Compound	System	Functional	Remark	Result
α-cristobalite SiO2(101) with 4.9 single silanols per nm²	etch step (*O)2SiF2 + CH2F2(g) → (*O)SiF3 + *OCH2F (CH2F2 breaking the Si-O back bond; once the site has reacted with 1 HF), 1.63 nm² cell	RPBE//r2SCAN+rVV10	not checked against measurements	adsorption energy before reaction (negative if bound) 0.07 eV; reaction energy (from the separated reactants to the product) 0.64 eV; reaction energy (from the separated reactants to the product, at the best site found) 0.37 eV
Si(100)-(2×1):H (one H per dimer atom)	reaction Si-H* + SiH3(NSi2H6) → Si-SiH3* + disilazane (ligand exchange on a hydrogen-ended surface), simulation cell of area 1.18 nm²	r2SCAN+rVV10	not checked against measurements	adsorption energy before reaction (negative if bound) -0.44 eV; reaction energy (from the separated reactants to the separated products) 0.24 eV; reaction energy (from the separated reactants to the adsorbed products, before desorption) -0.05 eV; desorption energy of the gaseous product 0.29 eV
GaN(0001) surface with 3/4 ML NH$_{2}$ and 1/4 ML NH$_{3}$ atop the surface Ga atoms	etch step *Ga + *NH2 + HF(g) → *Ga-F + NH3(g) (HF turning NH2 into NH3), cell area 1.05 nm²	RPBE//r2SCAN+rVV10	not checked against measurements; the polar slab has an unscreened field	adsorption energy before reaction (negative if bound) -0.16 eV; reaction energy (from the separated reactants to the separated products) -1.54 eV; reaction energy (from the separated reactants to the separated products, at the best site found) -1.54 eV; reaction energy (from the separated reactants to the adsorbed products, before desorption) 0.75 eV
hydroxylated α-Al2O3(0001), with 15.3 bridging OH per nm²	reaction O-H* + SiH2I2 → O-SiH2I* + HI (first ligand exchange), 1.37 nm² cell	rev-vdW-DF2//r2SCAN+rVV10	not checked against measurements	adsorption energy before reaction (negative if bound) -0.64 eV; reaction energy (from the separated reactants to the separated products) -0.27 eV; reaction energy (from the separated reactants to the separated products, at the best site found) -0.50 eV
otherwise H-passivated Si(001)-2×1 surface	reaction SiCl4(g) → SiCl3* + Cl* (dissociative adsorption) at neighbouring atoms of two dimers in one row (bare Ge and bare Ge), surface supercell of 2.36 nm²	rev-vdW-DF2//r2SCAN+rVV10	not checked against measurements	adsorption energy before reaction (negative if bound) -0.37 eV; reaction energy (from the separated reactants to the product) -1.93 eV
Si(001)-(2×1) with H on the surrounding sites and one Sn atom in the nearest non-bonded equivalent top-layer site	reaction Si2H6(g) → SiH3* + SiH3* (dissociative adsorption) at the two atoms of one dimer (bare Si and bare Si), surface supercell of 2.36 nm²	rev-vdW-DF2//r2SCAN+rVV10	not checked against measurements	adsorption energy before reaction (negative if bound) -0.43 eV; reaction energy (from the separated reactants to the product) -2.49 eV
Ge(100)-(2×1), with one H on each dimer atom	etch step (*Ge)2(*GeH)GeH + HCl(g) → (*Ge)2(*GeH)GeCl + H2(g) (HCl replacing H), 1.28 nm² cell	HSE06-D3(BJ)//r2SCAN+rVV10 with a CCSD(T) cluster correction	not checked against measurements	adsorption energy before reaction (negative if bound) -0.20 eV; reaction energy (from the separated reactants to the separated products) -0.61 eV; reaction energy (from the separated reactants to the adsorbed products, before desorption) -0.67 eV; desorption energy of the gaseous product 0.06 eV
clean (010) facet of α-MoO$_{3}$	ligand transfer O* + NbF5 → O-NbF4* + F*, which hands F to a top Mo atom (originally bonded to 6 O), cell area 1.29 nm²	rev-vdW-DF2//r2SCAN+rVV10	not checked against measurements; the slab may be too thin	adsorption energy before reaction (negative if bound) -0.49 eV; reaction energy (from the separated reactants to the product) 0.19 eV; reaction energy (from the separated reactants to the product, at the best site found) 0.06 eV
clean Si(001)-2×1	reaction SiH3CH3(g) → SiH2CH3* + H* (dissociative adsorption; SiH2CH3 goes to the P atom and H to the Si atom) at the two atoms of one dimer (bare Si and bare P), 2.36 nm² cell	HSE06-D3(BJ)//r2SCAN+rVV10	not checked against measurements; its electronic state is in doubt	adsorption energy before reaction (negative if bound) -0.32 eV; reaction energy (from the separated reactants to the product) -1.81 eV
clean rutile TiO$_{2}$(110) surface	etch step CH3F(g) → CH3 (on 1 O) + F (on 1 Ti) (CH3F breaking its C-F bond), cell area 1.15 nm²	HSE06-D3(BJ)//r2SCAN+rVV10	not checked against measurements; sensitive to the slab's thickness	adsorption energy before reaction (negative if bound) -0.67 eV; reaction energy (from the separated reactants to the product) -1.80 eV
F-covered monoclinic HfO$_{2}$($\bar{1}$11), 18.3 F atoms/nm²	ligand transfer F* + Hhfac → hfac* + HF, which hands hfac to a top Hf atom (originally bonded to 5 F and 3 O), cell area 1.31 nm²	HSE06-D3(BJ)//r2SCAN+rVV10	not checked against measurements; the starting site has a lower form; the surface is metastable, as it has a lower form	adsorption energy before reaction (negative if bound) -0.79 eV; reaction energy (from the separated reactants to the separated products) -0.22 eV; reaction energy (from the separated reactants to the adsorbed products, before desorption) -0.21 eV
H-covered 4H-SiC(0001)	reaction CH4(g) + H* → CH3* + H2(g) (exchange with a surface group; the two bonds swap partners) at a surface Si atom, 0.98 nm² cell	HSE06-D3(BJ)//r2SCAN+rVV10	not checked against measurements	adsorption energy before reaction (negative if bound) -0.12 eV; reaction energy (from the separated reactants to the separated products) 0.16 eV; reaction energy (from the separated reactants to the adsorbed products, before desorption) 0.11 eV; desorption energy of the gaseous product 0.05 eV
strained Si$_{0.25}$Ge$_{0.75}$(001)-(2×1):H, lattice-matched in plane to Si (−3.0%), with the reaction site excluded from the H coverage	reaction SiHCl3(g) → SiHCl2* + Cl* (dissociative adsorption) at the two atoms of one dimer (bare Si and bare Si), surface supercell of 2.36 nm²	rev-vdW-DF2//r2SCAN+rVV10	not checked against measurements; one random arrangement of the alloy	adsorption energy before reaction (negative if bound) -0.39 eV; reaction energy (from the separated reactants to the product) -2.17 eV
pristine GaAs(110) surface	reaction SiMe3(NMe2) → SiMe3* + NMe2* (dissociative adsorption), surface supercell of 1.35 nm²	rev-vdW-DF2//r2SCAN+rVV10	not checked against measurements	adsorption energy before reaction (negative if bound) -0.81 eV; reaction energy (from the separated reactants to the product) -0.36 eV
fluorinated β-Ga2O3(010), with 11.6 F per nm²	ligand transfer F* + Al(CH3)3 → CH3* + AlF(CH3)2, which hands CH3 to a top Ga atom (originally bonded to 3 F and 2 O), 1.37 nm² cell	HSE06-D3(BJ)//r2SCAN+rVV10	not checked against measurements; a ligand has nearly transferred in the adsorbed state; the surface is metastable, as it has a lower form	adsorption energy before reaction (negative if bound) -2.41 eV